DFT results

cubic SiC (3C, F-43m) doped with 7.6×10²⁰ cm⁻³ Ge (1.56% of the C sites), periodically doped with neutral impurities, r2SCAN cell parameters from before doping, excluding SOC; TASK on r2SCAN geometries (remark: not checked against measurements); zone-folding-corrected conduction-band group velocity relative to the undoped band's, at the Fermi level that one electron per dopant would give: 1; spectral weight of the unfolded conduction band at the level corresponding to one electron per dopant: 96 %; Ge character of the conduction band at the Fermi level corresponding to one electron per dopant: 1.5 %; wavefunction weight of the undoped conduction band on the replaced atom, at the nominal Fermi level for one electron per impurity atom: 0.4 %
zinc-blende GaAs (F-43m), P on Ga's site; r2SCAN; nearest-neighbour P–As distance, charge state 0: 2.43 Å; displacement of P from the lattice site in charge state 0: 0.20 Å
bare (110) face of tungsten, reaction Ta(NMe2)5 → Ta(NMe2)4* + NMe2* (Ta(NMe2)5 = pentakis(dimethylamido)tantalum) at a full inhibitor layer of (dimethylamino)trimethylsilane (bound by SiMe3(NMe2) → SiC5H14N* + ½ H2; 2.0 per nm²), less one molecule per cell,, 1.48 nm² supercell, gas pressure 10 Pa; transition-state theory on rev-vdW-DF2//r2SCAN+rVV10 (remark: not checked against measurements; a product has no bond to the surface, and might desorb; the top may be a constrained point on the way into the layer; with estimated vibrations); log10 of the reverse rate constant in s⁻¹ at 250 °C: 4.4
Mo (Im-3m), freestanding 0.67-nm-thick (110)-oriented thin film, slab of 3 atomic layers, ordered N adlayer (7.1 atoms/nm²) on the top surface, 300 K, transport along [001]; RPBE on rescaled r2SCAN geometries (remark: not checked against measurements); width-normalised ballistic conductance for a chemical potential shift of -0.2 eV: 8.82 G₀/nm; width-normalised ballistic conductance for a chemical potential shift of -0.1 eV: 8.41 G₀/nm; width-normalised ballistic conductance for a chemical potential shift of +0.1 eV: 7.73 G₀/nm; width-normalised ballistic conductance for a chemical potential shift of +0.2 eV: 7.80 G₀/nm
2nd intermediate in Si-Ge cleavage with OH⁻(aq) as the etching species and the SiH(GeH₃)₂-GeH₃ cluster standing in for SiGe, 3 further explicit waters, etchant at 1 mol/L, associative path; at this point: with the bond broken and a new group on the center; ωB97M-V/SMD//B3LYP-D4; q_IAO(central Si): 0.73 e; IAO atomic charge on the departing Ge atom: -0.37 e; Si–O Wiberg index for the newly created bond: 0.73
F on O's site in amorphous In-Ga-Zn oxide (In:Ga:Zn = 3:1:1); r2SCAN (remark: a learned potential made the glass; not checked against measurements; the sites that gave a value needn't be typical); standard deviation over sites of the reaction energy for filling the O vacancy from ½F₂ (charge 0 when empty, +1 when filled, Fermi level at the CBM): 0.51 eV; standard deviation over sites of the reaction energy for filling the O vacancy from ½F₂ (charge +2 when empty, +1 when filled, Fermi level at the CBM): 0.49 eV
single Cu adatom on uncoated InP(110); HSE06//r2SCAN+rVV10 (remark: the same calculation in r2SCAN+rVV10 missed its lab check on barriers); hopping barrier along the easiest diffusion direction: 0.452 eV; E_d (hopping, second easiest direction): 0.698 eV
rutile TiO2 with 2 Al for Ti and 1 O vacancy in 16 formula units, lowest arrangement found, (110) film strained 50% of the way to the lattice of SnO2, space group Cm; HSE06 on r2SCAN+rVV10 geometries (remark: not checked against measurements; the rutile cell can't hold a distortion that may lower it; for one orientation of the dopants); theoretical band gap E_g: 3.55 eV
bcc Mo(110) / 9 atomic planes of O-terminated monoclinic MoO2(010) / bcc Mo(110) junction, stack listed bottom to top, 12:3:12 surface unit cells, maximum strain 2.8%, twist between close-packed rows of successive crystals 12° then 12°; LDA + Landauer transport (remark: the same calculation in r2SCAN missed its lab check on sharp joins of pure metals; an idealized interface; a layer is distorted or partly rebuilt; its magnetic state is unsure; a lower structure may exist); AR: 3.57 fΩ m²; average probability of electron reflection: 81.5 %; Landauer conductance per unit area: 0.2285 ×10¹⁵ S/m²
AlH(CH₃)₂* → Al(CH₃)₂* + H* on Al-precovered Al/Sc-terminated Al₃Sc(111) (16.4 Al/nm²), surface cell area 1.16 nm²; harmonic transition-state theory on r2SCAN+rVV10//rev-vdW-DF2 (remark: the same calculation in rev-vdW-DF2 missed its lab check on clean surfaces' barriers; the barrier may be too high, as the path starts above the reactants' lowest state; counts from the reactant's rearranged layer); log₁₀ of the surface reaction probability per collision from the gas phase at 300 °C: 0.0
clean amorphous Al₂O₃ surface, reaction Al* + 3 HCl(g) + 2 CO(g) → Al vacancy holding 3 H + AlCl3(CO)2(g) at a top Al atom (originally bonded to 3 O), 1.11 nm² surface cell; ωB97M-V//r2SCAN+rVV10 (remark: not checked against measurements; one patch of a glass that a learned potential made); net reaction energy per atom removed: -2.65 eV
interstitial C in the Nb(110) subsurface, C areal density 1.6 nm⁻², energetically preferred site between 2.15 and 4.3 Å deep; r2SCAN+rVV10 on rescaled rev-vdW-DF2 geometries (remark: the same calculation in rev-vdW-DF2 missed its lab check on pure metals); C incorporation energy referenced to gaseous CH₄ minus 2 H₂ (negative means exothermic): 0.19 eV; E_rel with respect to C_ads: -0.11 eV
gas-phase DEA reaction WO(OH)₂ + e⁻ → W(OH)₂ + O⁻; B2GP-PLYP-D3(BJ)//ωB97X-D3(BJ) (remark: not checked against measurements; a ground state's spin is unsure); reaction threshold energy from thermochemistry at 0 K: 6.33 eV
amorphous In-Ga-Zn oxide (In:Ga:Zn = 2:1:1), 13 O atoms (those within 4 Å of the defect) at an O vacancy (charge 0; the missing O was bonded to 2 In and 1 Ga; nearest metals In at 1.6 Å, In at 1.8 Å, In at 2.7 Å, Ga at 2.8 Å and Ga at 3.4 Å); r2SCAN (remark: not checked against measurements; a learned potential made the glass); average defect-induced change in the initial-state O 1s binding energy of the same atoms: 0.04 eV
zinc-blende BP (F-43m), Na on B's site, in the growth that favours it most, with chemical potentials relative to the elements of -0.43 eV for Na and -0.37 eV for B; r2SCAN with HSE06 band edges (remark: not converged with the cell's size; not checked against measurements); formation energy at the VBM for charge state +2: 5.71 eV; formation energy at the VBM for charge state +1: 5.86 eV; formation energy at the VBM for charge state 0: 6.54 eV; formation energy at the VBM for charge state -1: 7.97 eV; formation energy at the VBM for charge state -2: 9.92 eV; formation energy with the Fermi level at midgap: 6.54 eV
underdense amorphous InGaZnO₄ of density 5.53 g/cm³, O atom (neighbours Zn at 1.95 Å (which has 4 O), Zn at 1.95 Å (4 O), Zn at 2.02 Å (4 O), Zn at 2.04 Å (4 O); 3.45 Å from the defect) at an O vacancy (charge 0; the missing O was bonded to 1 In, 1 Ga and 1 Zn; nearest metals Zn at 1.4 Å, Ga at 1.7 Å, In at 1.9 Å, Zn at 2.8 Å and Zn at 3.4 Å), broadened by 1 eV, energy scale aligned to the experimental peak of ZnO; r2SCAN with a full core hole (remark: such values missed their lab check; a learned potential made the glass); O K-edge XANES onset energy at σ = 0.25 Mb: 532.16 eV; center of gravity of the O K-edge absorption from 528 to 548 eV: 538.62 eV; O K-edge XAS peak position (1st of 4 peaks): 534.1 eV; O K-edge NEXAFS peak energy (2nd peak out of 4): 536.7 eV; oxygen K-edge NEXAFS peak position (3rd peak out of 4): 539.1 eV; oxygen K-edge absorption peak energy (4th of 4 peaks): 544.2 eV
H/Si(100)-(2×1) at one H per dimer atom, reaction HfCpCl3 → Hf(C5H5)Cl2* + Cl* (opening one of the surface's Si-Si bonds; HfCpCl3 = trichloro(cyclopentadienyl)hafnium), 1.18 nm² supercell, gas pressure 10 Pa; transition-state theory on HSE06-D3(BJ)//r2SCAN+rVV10 (remark: r2SCAN+rVV10 missed its lab check on sticking probabilities; with estimated vibrations); log10 of the forward rate constant from the adsorbed state (s⁻¹) at 250 °C: -4.6
adsorbed HCp on the (100) surface of TiN terminated by both nitrogen and titanium; detailed balance with unit sticking on optB88-vdW//rev-vdW-DF2 (remark: the same calculation in rev-vdW-DF2 missed its lab check on binding energies); common logarithm of the desorption rate coefficient k_des in s⁻¹ at 200 °C: 8.5; common logarithm of the desorption rate coefficient k_des in s⁻¹ at 300 °C: 9.8; common logarithm of the desorption rate coefficient k_des in s⁻¹ at 400 °C: 10.7
single Ga dopant replacing a host atom 2.4 Å under the Al(111) surface; RPBE on rescaled rev-vdW-DF2 geometries (remark: the same calculation in rev-vdW-DF2 missed its lab check on pure metals); ΔE for host + GaH₃(g) → host with Ga in place of one Al + 3/2 H₂(g) + Al(s): -1.07 eV; energy of the impurity at this site relative to the same kind of site 4.7 Å deep (negative means more stable here): -0.02 eV
AlN(10-10) with NH₂ and H coadsorbed one per site on all first-layer Al and N atoms respectively, band of the wag of NH2 bonded to Al and Hf (mixed with the twist of NH2 bonded to Al and Hf; one mode per cell) at the reacting site after the step N-H* + Hf(NMe2)4 → N-Hf(NMe2)3* + HNMe2, cell area 0.9 nm²; rev-vdW-DF2 (remark: not checked against measurements; the product may have lower forms); IR intensity per cell with the field normal to the surface: 55 km/mol
amorphous oxide with a metal composition of In:Ga:Zn = 1:3:6, O atom (bonded to 1 Ga and 3 Zn; 3.18 Å from the defect) at an O vacancy holding one H (charge +1; as H on metal; the missing O was bonded to 1 Ga and 3 Zn; nearest metals Ga at 1.7 Å, Zn at 2.1 Å, Zn at 2.4 Å, Zn at 2.8 Å and Zn at 3.3 Å); r2SCAN (remark: such values missed their lab check; a learned potential made the glass); ¹⁷O quadrupole coupling constant (C_Q): -3.13 MHz; electric field gradient asymmetry parameter: 0.73
amorphous oxide with a metal composition of In:Ga:Zn = 3:2:1, Zn atom (bonded to 4 O; 2.36 Å from the defect) at an O vacancy holding one H (charge -1; as H on metal; the missing O was bonded to 2 In, 1 Ga and 1 Zn; nearest metals Ga at 2.1 Å, In at 2.1 Å, Zn at 2.4 Å, In at 2.5 Å and In at 3.6 Å); LAK on r2SCAN geometries (remark: such values missed their lab check; a learned potential made the glass; metals trap two of the electrons, and in HSE06 such forms are almost never as stable as charge +1; includes a lasting rearrangement of the glass); ⁶⁷Zn NQCC (C_Q): 18.6 MHz
amorphous MgSiO3, reaction Mg-O + H2O → Mg-OH + H-O of one molecule with one Mg-O bond, mean over 2 typical bonds; r2SCAN+rVV10 (remark: barely checked against measurements; a learned potential made the glass; probably about 0.2 eV too low, to judge by coupled cluster on molecules; the search is unsure in glasses with a metal; many such bonds gave no path; the molecule may have easier ways to react; at some sites the attacked bond doesn't fully break; at some sites the product is barely a minimum); energy of the transition state with respect to the separated reactants (free molecule and glass): 0.64 eV
an As dangling bond (backed by one As, one Ga and one In) near the interface of Al2O3 on As-terminated In0.5Ga0.5As(001), 1.4 Å into the In0.5Ga0.5As from interface 2, the lower As-terminated (001) face of In0.5Ga0.5As against Al2O3, total charge 0, reaction: among the atoms of As• + HF, a step that breaks As-H and forms As-H; r2SCAN+rVV10 (remark: one path at one site in one model; the products have a lower arrangement; not checked against measurements); reaction energy (negative = exothermic): -0.10 eV